Computed values

r²SCAN gives HfZrTi2N4 (Cm) (1/1 superlattice) an avg. distance from Hf to its 6 NNs of 2.203 Å and an avg. distance from Zr to its 6 NNs of 2.246 Å. r2SCAN+D4 predicts that a 2D sheet of InGaS2 (remark: doubtful) has an IP of 6.51 eV. GGA-PBEsol gives MnFeNi2 (I4/mmm) a density of states within about 0.4 eV of the Fermi energy of 1.086 states/eV per atom, a spin polarization near the Fermi level of -30.04 % and a maximum site-projected spin moment of 3.224 Bohr magnetons. PBE+D3(BJ) predicts that a 2D sheet of molybdenum diselenide (MoSe2) (two monolayers in the same orientation, selenium above molybdenum) has a binding energy per unit area between the two layers of 0.529 J m-2. GGA-PBEsol predicts that GaZnSb (F-43m) has an E_f of 0.18 eV atom⁻¹. r²SCAN gives YScIn2N4 (Cm) an atomic volume of 12.9 Å^3/atom. rev-vdW-DF2 gives a sheet of FeBr2 (two layers, turned 180°, Br over Br) an a of 3.667 Å, a mean NN distance of 2.601 Å, a thickness between the outermost atoms of 9.787 Å and a spacing d between monolayer centers in the bilayer of 6.763 Å. revPBE predicts that MgCdSe2 (I-42d) has a conduction-band effective mass of 0.15 m_e. PBE+D3(BJ) predicts that a 2D sheet of InGaSeTe (double layer, interlayer rotation 180°, Te at the Se top site) (remark: doubtful) has an electron affinity of 4.58 eV. GGA-PBEsol gives 2H-copper scandium oxide (P6_3/mmc) (remark: doubtful) a direction-averaged hole mass mh (harmonic mean) of 1.962 m_e. PET-OMat-S (machine-learned potential) predicts that CoPtNi4Cu2 (P3m1) (1 + 1 superlattice) has a Hill shear modulus of 73.10 GPa, a Young's modulus E in the Hill approximation of 194.3 GPa, an elastic stiffness constant C11 of 317.4 GPa, an elastic stiffness constant C12 of 146.5 GPa, an elastic stiffness constant C13 of 116.8 GPa and an elastic stiffness constant C33 of 308.0 GPa. HSE gives a 2D sheet of boron nitride (BN) (two monolayers in the same orientation, nitrogen above boron) (remark: doubtful: the step to a band edge, which was taken from another method's bands, may not hold here) an electron affinity of 0.74 eV. PW91 gives CrSiMo2N4 (P-3m1) (2/2 superlattice) (remark: doubtful: it includes the strain energy of another functional's geometry) an E_f of -0.41 eV atom⁻¹. PBE+D3(BJ) gives a 2D sheet of ZrTiBr2 (two monolayers in the same orientation, bromine above titanium) an a of 3.339 Å, a mean NN distance of 2.686 Å, a thickness between the outermost atoms of 15.39 Å and a spacing d between monolayer centers in the bilayer of 9.325 Å. PET-OMat-S (machine-learned potential) predicts that CsRbSnCl6 (F-43m) (1/1 superlattice) has an atomic volume of 33.2 Å^3/atom. PBE+D3(BJ) predicts that a 2D sheet of bismuth telluride (Bi2Te3) has an electron affinity of 4.30 eV. GLLB-SC predicts that MgGeP2 (I-42d) has a calculated electronic band gap of 2.52 eV. As measured, MgGeP2 (sphalerite, F-43m) has a band gap of 2.0 eV. r²SCAN predicts that hexagonal close-packed palladium (remark: doubtful) has a density of states within about 0.4 eV of the Fermi energy of 1.646 states/eV per atom. PBE+D3(BJ) gives MoWSe2Te2 (P3m1) (2 + 2 superlattice) an atomic volume of 21.9 Å^3/atom. GGA-PBEsol gives KLiTaNbO6 (R3) (2/2 superlattice) an atomic volume of 12.3 Å^3/atom. TPSS predicts that CdMg3Se4 (Cm) has a conduction-band effective mass of 0.18 m_e. GGA-PBE predicts that PtNi2Cu (P3m1) has a density of states within about 0.4 eV of the Fermi energy of 1.215 states/eV per atom, a spin polarization near the Fermi level of -61.05 % and a maximum site-projected spin moment of 0.756 Bohr magnetons. rSCAN predicts that YAlSi (Cmcm) has a density of states within about 0.4 eV of the Fermi energy of 0.275 states/eV per atom. DFT-LDA gives A15 Mo3Ge an a of 4.884 Å, a crystallographic density Dx of 10.27 g/cm3, a mean NN distance of 2.514 Å and an avg. distance from Ge to its 12 NNs of 2.730 Å. In experiments on it, a = 4.933 Å (A15) and the density is 9.7 g/cm³ (cubic).